MACE-MPA-0 (machine-learned potential) run on calcite-type indium(III) borate, neutral H in an interstitial position, 40-atom cell, from the pure elements finished: formation energy = 0.31 eV
PBEsol run on Fe2CoNi [Pmmm], (110) surface, 4.1 Å film finished: vacuum work function = 4.71 eV
PBE run on cubic ordered Al0.25Ga0.75Sb [P-43m, #215] (remark: doubtful: the smearing may have much effect on the result) finished: Hill shear modulus = 26.42 GPa, Hill-averaged Young's modulus = 64.69 GPa, Hill-averaged Poisson ratio = 0.224, estimated Vickers hardness (empirical correlation) = 3.990 GPa, longitudinal wave speed cL in a polycrystal = 3.858 km s⁻¹, transverse elastic wave velocity in the polycrystal = 2.300 km s⁻¹
PBEsol run on SrCo2P2 [I4/mmm], (101) surface, 7.1 Å film finished: net magnetic moment μ = 0.00 μ_B/atom
PBE run on double perovskite Ba2ScNbO6, Hf dopant on a Nb site, 1 in 4 (remark: doubtful) finished: cell spin magnetic moment = 0.005 μ_B, max. atomic spin moment ms = 0.000 μ_B
PBE+D3(BJ) run on CrB-type CaSi [Cmcm], (001) surface, 9.7 Å film finished: vacuum work function = 3.32 eV
r2SCAN+D3(BJ) run on monoclinic BiSbTe3 [C2/m, #12], 2D sheet, 1 layer (remark: doubtful: it includes the strain energy of another functional's geometry) finished: formation energy per atom = -0.14 eV per atom
PBE run on cubic MoRu [Pm-3m, #221] finished: lattice constant a = 3.111 angstrom, calculated density = 10.87 g cm⁻³, avg. NN distance rNN = 2.694 angstrom, smallest interatomic separation = 2.694 angstrom
RPBE run on antifluorite diberyllium boride, (111) slab, 10.6 Å film finished: DOS within ~0.2 eV of EF = 0.333 states/eV per atom
SevenNet-0 (machine-learned potential) run on orthorhombic BaCuF4 [Cmc21, #36], neutral F monovacancy (site 1 of 4), 24-atom cell, from the pure elements finished: formation energy = 2.63 eV
AM05 run on monoclinic InScO3 [C2/m, #12], (001) slab, 13.1 Å film (remark: doubtful: it includes the strain energy of another functional's geometry) finished: surface energy γ = 0.72 J m-2
MACE-MPA-0+D3(BJ) (machine-learned potential) run on trigonal SnSi2C3 [P3m1, #156], neutral Sn monovacancy, 24-atom cell, from the pure elements finished: formation energy = 3.52 eV
PBEsol run on orthorhombic Fe2CoNiB2 [Fmm2, #42] finished: net magnetic moment μ = 0.82 μ_B/atom
HSE06@PBE run on trigonal Ca2Zn2S3Se [P3m1, #156], (11-20) slab, 8.3 Å film finished: computed min. direct gap = 3.318 eV
HSE06@PBE run on tetragonal ordered Ga0.5Al0.5N [P4/mmm, #123], (110) slab, 4.1 Å film finished: computed min. direct gap = 3.041 eV
PBEsol run on tetragonal HfZrSi2O8 [I-4m2, #119], Sb dopant on a Si site (site 1 of 2), 1 in 6 finished: lattice constant a = 6.631 angstrom, c-axis length = 6.153 angstrom, average distance from the impurity site to the 4 nearest atoms = 1.926 angstrom, lattice volume change on a per-atom basis = 4.298 %